Calculations on gaseous TiCl3(NC4H8) (name: trichloro(pyrrolidino)titanium) with binary-encounter-Bethe (BEB) theory on Hartree-Fock orbitals with an ωB97M-V threshold (remark: not checked against measurements; Hartree-Fock's electronic state may differ from DFT's) yield a total electron-impact ionization cross section Q_ion(70 eV) of 23.0 Å², a total electron-impact ionization cross section Q_ion(100 eV) of 22.6 Å², a total electron-impact ionization cross section Q_ion(200 eV) of 18.0 Å², a total electron-impact ionization cross section Q_ion(500 eV) of 10.6 Å² and a total electron-impact ionization cross section Q_ion(1000 eV) of 6.41 Å². With LAK ΔSCF on r2SCAN geometries, we obtain for a Hf atom (bonded to 6 O at 2.06 to 2.33 Å and 1 N at 2.23 Å; 2.4 Å into the amorphous HfO2 from the electrode's outer plane) in a stack of TaN(001)/a-HfO2/TaN(001) stack with 4.8 extra O atoms per nm² (remark: atoms' shifts narrowly missed their lab check; one small model of the interface; the stack has a lower, rebuilt form; the oxide's binding energies are probably too high) a Hf 4f BE shift vs. HfF4(g) (solid from EF, gas from E_vac) of -8.40 eV.